Calculated properties

hexagonal Pd2Si in P-62m, Be solute, chemical-potential range limited by precipitation of the pure elements or by vacancies forming spontaneously, without other compounds as competing phases | r2SCAN (remark: this method missed its lab check; this route is in doubt) | equilibrium E_a for Pd-vacancy-assisted diffusion from the ground-state site, Pd-rich 4.90 eV | Q (V_Pd mechanism, equilibrium, Si-rich, from the most stable site) 1.60 eV